First-principles data

Pt₂GeSi, thin (001)-oriented layer, ~11 Å thick, indexed on the ordered crystal's axes, outermost Si replaced by Sn by vdW-DF-C09 => E_vac − EF 4.28 eV
La₆GaAs [P4/mmm] by r²SCAN => N(E) within ~0.4 eV of EF 1.122 states/eV per atom